Calculated properties

According to optB88-vdW on rev-vdW-DF2 geometries, an ordered monolayer of the sulfonic acid C8H18O3S (R-SO3H → RSO3* + H*, R = octyl, H* on a surface anion) on unmodified ZrO2(-111) in the monoclinic phase (Γ = 4.51 molecules nm⁻², 2/cell) (remark: not checked against measurements) has a reaction energy per molecule (from the uncoated surface and the gas, negative if favourable) of -3.17 eV.
According to r²SCAN ΔSCF on r²SCAN+rVV10 geometries, a surface O atom (bonded to H and 2 Al; accepting an H bond from O, donating an H bond to Cl, donating an H bond to O; 2.5 Å below the adsorbate-free surface's top heavy atom) beside reacted ClF3 (split into ClFO (with O from the slab, with no bond to the surface) and 2 × F (on Al)) on amorphous Al2O3 bearing 7.2 OH groups per square nanometer (surface coverage 0.90 nm⁻²) (remark: its lab check passed, but had no case like this; one small patch, and a learned potential made the glass; the surface is metastable, as it has a lower form; other products may be lower) has a core-level O 1s binding energy (from the vacuum level of the adsorbate-free surface, calibrated to one measured line) of 538.25 eV, a core-level O 1s binding-energy shift (relative to the substrate's own line) of 2.22 eV, an initial-state part of the O 1s shift (relative to the substrate's own line) of 1.79 eV and a final-state (screening) part of the O 1s shift (relative to the substrate's own line) of 0.43 eV.
According to DFT-r2SCAN, an unsupported (100) film with a thickness of 1.16 nm, made of iridium (No. 225) (6-atomic-layer slab, ordered N adsorption on the top side at a coverage of 6.7 × 10¹⁴ atoms/cm²) (remark: the adsorbed layer is unstable against desorbing as molecules) has a height of N above the film's highest atom of 0.84 Å and a shortest distance from adsorbed N to Ir of 2.10 Å.
At the RPBE//r²SCAN+rVV10 level, the reaction O(g) → O(surface) on bare Cu(100) following oxygen adsorption, 15.8 × 10¹⁴ cm⁻² O added (1.01 nm² surface cell) (remark: r2SCAN+rVV10 missed its lab check; a rebuilt layer, which a real surface needn't reach; r2SCAN+rVV10's magnetism here may be an artefact) shows a mean reaction energy (from zero up to this coverage) of -3.83 eV.
At the HISS level, Y on La's site in hexagonal La2O3 (P-3m1) (net spin 1 μB at charge +1 and 0 μB at charge 0) shows a mass-weighted displacement ΔQ between the charge states (+1/0) of 3.88 amu^½ Å and a largest displacement of an atom between the charge states (+1/0) of 0.15 Å.
According to PBEsol (partly with r²SCAN force constants) + T-matrix and Boltzmann transport, a C_O center in zinc oxide (charge q = 0, 2S = 2, n_def = 1×10²⁰ cm⁻³) (remark: the same calculation in r2SCAN missed its lab check; leaves out scattering by the defect's spin or reorientation; the change in the bonds probably reaches beyond the atoms calculated; from a small supercell, whose images affect the defect strongly) has a lattice thermal conductivity at 300 K (perpendicular to c) of 35.5 W/(m K) and a lattice thermal conductivity at 300 K (along c) of 39.8 W/(m K).
According to r²SCAN+rVV10, the reaction N-H* + Ru(EtCp)(NC4H4) → N-Ru(NC4H4)* + EtCpH (Ru(EtCp)(NC4H4) = (ethylcyclopentadienyl)(pyrrolyl)ruthenium) on amorphous Si3N4 with 4.3×10¹⁴ cm⁻² NH2 and 4.3×10¹⁴ cm⁻² NH (1.16 nm² supercell) (remark: this method missed its lab check on barriers; its edge-sharing tetrahedra may be unusually reactive; one patch of a glass that a learned potential made; the slab has a lower form) has an activation barrier (from the adsorbed state) of 2.09 eV and a transition-state energy (relative to the separated reactants) of 1.14 eV.
According to B3LYP-D4/C-PCM with no outer waters, the dication [Ni(NH2OH)3(H2O)3]²⁺ in water (octahedral, triplet, ligand bound by 3 amine N, protonated at O on N ×3; ligand, in any protonation state: hydroxylamine) has a O-H bond length of the most positive H of 0.971 Å, a zero-point energy of 535.3 kJ/mol and a coordination number of Ni of 6.
According to r²SCAN with HSE06 band edges, a Ru_Ga center in gallium nitride (remark: a further charge may be stable) has a lowest stable charge of 0.00 e.
At the PBEsol on HSE06 geometries level, a C_i center in zinc-blende Si0.5Ge0.5 (atomically ordered alloy, nearly C_2v-symmetric defect with q = +1 and S = 1/2) (remark: sensitive to the k-mesh) shows a net spin on all the C atoms of 0.20 electrons, a net spin on all the Ge atoms of 0.42 electrons and a net spin on all the Si atoms of 0.38 electrons.
At the transition-state theory on HSE06-D3(BJ)//r²SCAN+rVV10 level, RuO4 adsorbed on amorphous MoO3 with 4.1 OH per nm² (a model of molybdenum's native oxide) (1.46 nm² cell) (remark: not checked against measurements; one patch of a glass that a learned potential made) shows a Arrhenius activation energy of molecular desorption (250 °C) of 0.31 eV, a log10 of the rate constant of molecular desorption in s⁻¹ (150 °C) of 11.9 and a log10 of the rate constant of molecular desorption in s⁻¹ (250 °C) of 12.7.
At the rev-vdW-DF2 level, the reaction Si(CH3)3(N(CH3)2)* → Si(CH3)3* + N(CH3)2* on Mo(110) (remark: not checked against measurements) shows a reaction energy (each species adsorbed separately) of -1.07 eV.
According to LAK on r²SCAN geometries, an O atom (bonded to 2 In and 2 Zn; 2.75 Å from the defect) at an O vacancy holding two H (charge 0; as two H on metals; the missing O was bonded to 3 In and 1 Zn; nearest metals In at 2.1 Å, In at 2.3 Å, Zn at 2.3 Å, In at 2.4 Å and Zn at 2.9 Å) in non-crystalline InGaZnO4 (remark: such values missed their lab check; a learned potential made the glass; includes a lasting rearrangement of the glass) has a quadrupole coupling C_Q of ¹⁷O of -3.68 MHz.
According to r²SCAN with HSE06 band edges, a Pb_Y center in C-type yttria (Wyckoff site 8a, coordination number 6 with O ligands, mean distance 2.28 Å, optimal growth conditions for this dopant, elemental-referenced chemical potentials -1.39 eV (Pb) and -8.04 eV (Y)) (remark: not checked against measurements) has a formation energy with Fermi level at valence band top (charge +1) of -1.63 eV, a formation energy with Fermi level at valence band top (charge 0) of 1.11 eV, a formation energy with Fermi level at valence band top (charge -1) of 3.54 eV, a formation energy with Fermi level at valence band top (charge -2) of 8.90 eV, a formation energy with Fermi level at valence band top (charge -3) of 14.48 eV and a formation energy with Fermi level in mid gap of 0.71 eV.
At the DD-PBE0 on r²SCAN+rVV10 geometries level, Ruddlesden-Popper Sr5Ti4O13 ((001) film at +0.5% biaxial strain, space group Ccc2) (remark: not checked against measurements; its symmetry isn't settled) shows a calculated band gap of 3.37 eV.
At the B3LYP-D4/C-PCM level, the aqueous cleavage of the Si-O bond of Si(OH)3-OSiH3 (a cluster model of SiO2) by H2SO4 (3 further explicit waters, etchant at 1 mol/L, its parts already together, associative path) (remark: this method missed its lab check) shows a Gibbs energy rise at 25 °C (between the two points that set ωB97M-V's barrier) of 66.0 kJ/mol.